A neutral Pt vacancy in LuPt5Si in P4/mmm (Pt-rich) was studied in r2SCAN, where its formation energy E_f equals 1.31 eV.
Within r2SCAN, a (0001)-oriented surface of TiTa6Fe6 in R-3m, No. 166 is found to have a r2SCAN energy change on adsorption of CH4 without dissociation of -0.17 eV.
K3Co5O10 in C222_1, No. 20 was studied in r2SCAN+U+rVV10, where its density equals 4.46 g/cc and its energy relative to competing phases equals -6 meV per atom.
Within r2SCAN, Cu2Mo4O13 in P-1, No. 2 is found to have a shear modulus of 17 GPa and a tensile modulus of 44 GPa.
Cu16Ta3Nb12WO48 in C2, No. 5 was studied in r2SCAN (remark: the magnetic order is undecided), where its magnetic moment per atom equals 0.01 Bohr magnetons per atom.
WNiP6 in C2/m, No. 12 was studied in a learned potential, on a structure that the potential relaxed and DFT didn't, where its equilibrium volume V_0 from ML force field relaxation only (no DFT relaxation) equals 16.14 Å³ per atom, its energy of formation ΔE_f from a machine-learned interatomic potential at the geometry optimized with that potential rather than DFT equals -0.109 eV per atom and its MLIP energy above competing phases (MLIP-relaxed structure, no DFT relaxation) equals 234 meV per atom.
LiMgMnIn13GaAs16 in P1, No. 1 was studied in r2SCAN+rVV10, where its V/N equals 26.6 Å³ per atom.
Li17N6H in P31m, No. 157 was studied in HSE06, where its heat of formation equals -0.39 eV per atom.
Within r2SCAN, Na6WO4(O2)2 in P31m is found to have a heat of formation of -1.63 eV per atom.
Within r2SCAN+rVV10, AgBi2Te4 in C2/m, No. 12 is found to have a V/N of 31.6 Å³ per atom.
Within the study of a molecule's splitting in DFT (r2SCAN, on a path from the gas that only a learned potential relaxed), the (100) surface of OsSbSe in P21/c (remark: on (100)) is found to have an activation barrier E_a for dissociative adsorption of H2(g) calculated with the r2SCAN functional of 0 eV.
A (20-1)-oriented surface of Li3Cu4O8 in P-1, No. 2 was studied in r2SCAN, where its vacuum work function equals 6.39 eV.
Within r2SCAN, KMoO3(OH) in P2_12_12_1, No. 19 is found to have a V/N of 15.3 Å³ per atom.
Within PBEsol, ScHfRe3Al in P63mc is found to have a heat of formation of -0.42 eV per atom.
PdSbAs in P2_13, No. 198 was studied in r2SCAN+rVV10, where its heat of formation equals -0.35 eV per atom.
Within r2SCAN, PoO2 in Pbca is found to have a shear modulus of 36 GPa and a tensile modulus of 80 GPa.